Calculated properties

According to r2SCAN meta-GGA, Sb on N's site in Ti2N (P42/mnm) has a magnetic moment on the Sb atom of 0 μ_B, a relaxation volume ΔV$_{rel}$ of 29.2 Å³ and a closest Sb-Ti contact of 2.40 angstrom.
At the r2SCAN meta-GGA level, an added Sb atom in TaSi2 (P6222) (having taken the site of one Si, which it pushed off) shows a magnetic moment on the Sb atom of 0 μ_B, a relaxation volume ΔV$_{rel}$ of 26.9 Å³, a closest Sb-Si contact of 2.69 angstrom and a closest Sb-Ta contact of 2.69 angstrom.